crystal, space group, method, result
Tl4PaS4, "C2/m, No. 12", r²SCAN+rVV10, m_h* along b 10 m_0; m_h* (∥ a) 41 m_0
Y6Rh5Zn, "Immm, No. 71", r²SCAN, bandwidth of hyperbolic dispersion 0.00 eV; average interband ε₂ between 800 and 2500 nm 34
Mg(HSeO3)2 (magnesium hydrogen selenite), "P21/c, No. 14", r²SCAN shifted to the HSE06 gap, long-wavelength index of refraction 1.75; ion-clamped dielectric constant 3.07; real refractive index (589 nm) 1.78; zero-frequency electronic birefringence Δn(0) 0.087; Δn at 589 nm 0.095; Abbe coefficient 43
Zn2Ga4Al5, "P-1, No. 2", r²SCAN, stiffness matrix element C11 72.6 GPa; stiffness matrix element C12 64.4 GPa; stiffness matrix element C13 56.2 GPa; stiffness matrix element C22 95.2 GPa; stiffness matrix element C23 68.2 GPa; stiffness matrix element C33 107 GPa
Fr2ErAgBr6, "Fm-3m, No. 225", r²SCAN+rVV10, first-neighbor distance r(Er–Br) 2.75 Å; first-neighbor distance r(Ag–Br) 2.83 Å; first-neighbor distance r(Fr–Br) 3.94 Å
MgBrCl, P21/m, r²SCAN+rVV10, effective mass of electrons 0.34 m_0
La2ScRh3Ge4, P-4m2, r²SCAN, magnitude of e²qQ/h at the Sc site 7.19 MHz; frequency of the uppermost Sc NQR line 1.54 MHz
TaV2Pt, "Ama2, No. 40", r²SCAN, ΔH_f -0.47 eV/atom
Pd2Au, "I4/mmm, No. 139", r²SCAN, shortest Pd–Pd distance 2.77 Å; shortest Au–Au distance 2.81 Å
WOF3, "P212121, No. 19", r²SCAN+U, net spin moment 0.00 Bohr magnetons per atom
Sr2CaN, Immm, r²SCAN+rVV10, mean atoms-in-molecules (AIM) charge on Sr 1.05 e; mean atoms-in-molecules (AIM) charge on Ca 0.00 e; mean atoms-in-molecules (AIM) charge on N -2.09 e
Ca2AgAl4Si3, "P-4m2, No. 115", r²SCAN, real permittivity ε′ at 633 nm 0.93; ε_2 at 633 nm 21
Cu2ZnOsO6, "C2/c, No. 15", r²SCAN+U, O 2p PDOS per atom integrated over occupied states 4.9; mean energy of the filled oxygen 2p states measured from the valence band edge -4.13 eV
KMnPuS3, "Cmcm, No. 63", r²SCAN+rVV10 shifted to the HSE06 gap, calculated E_onset − E_g 0.01 eV; direct absorption onset at α = 10 μm⁻¹ 3.35 eV; α_direct at λ = 589 nm 0.00 per μm; theoretical maximum power conversion efficiency of a 0.5 μm thick solar cell from direct absorption 9.2 %
HfNb2Re3, "P4/mmm, No. 123", r²SCAN, ⟨V_Bader⟩(Hf) 12.5 Å3; ⟨V_Bader⟩(Nb) 12.8 Å3; ⟨V_Bader⟩(Re) 20.5 Å3
ZrRuGa5, "P4/mmm, No. 123", r²SCAN, magnitude of e²qQ/h at the Ru site 14.3 MHz; frequency of the uppermost Ru NQR line 4.30 MHz
Ni5Pt2Cu, "I4/mmm, No. 139", r²SCAN, unscreened plasma energy of the conduction electrons 5.74 eV; smallest principal Drude plasma energy ħω_p 5.21 eV; negative of the ratio of the real to the imaginary part of the permittivity at 633 nm 0.83; solar absorptivity of the opaque material 26 %; daylight transmittance of a 10 nm film 22 %; bandwidth of hyperbolic dispersion 0.00 eV
ordered Ti3In0.5Ga0.5, "P-6m2, No. 187", r²SCAN, V/N 17.2 Å3/atom
ScAuSi, Pnma, r²SCAN, calculated E_g^SOC 0.00 eV
Ru2ZrGa, "P4/mmm, No. 123", r²SCAN, reflectivity for light of wavelength 450 nm 53 %; reflectivity for light of wavelength 550 nm 50 %; reflectivity for light of wavelength 633 nm 49 %; reflectivity for light of wavelength 650 nm 49 %
Li4Pb3O8, "R-3m, No. 166", r²SCAN, ⟨V_Bader⟩(Li) 3.5 Å3; ⟨V_Bader⟩(Pb) 13.7 Å3; ⟨V_Bader⟩(O) 16.7 Å3
Y4BiAs3, "P63/mmc, No. 194", r²SCAN+rVV10, plasma frequency ω_p 2.42 eV; rms band velocity at the Fermi level 5.38 ×10⁵ m/s; figure of merit ρ_0λ 46.7 ×10⁻¹⁶ Ω m²; lowest plasma frequency ω_p 0.43 eV; highest plasma frequency ω_p in any direction 2.95 eV; resistivity–mean free path product along the best axis 31.6 ×10⁻¹⁶ Ω m²
RbAtBr4, "C2/c, No. 15", r²SCAN+rVV10, V/N 36.3 Å3/atom
Mg2ZnS3, "Cc, No. 9", r²SCAN, bulk elastic modulus 65 GPa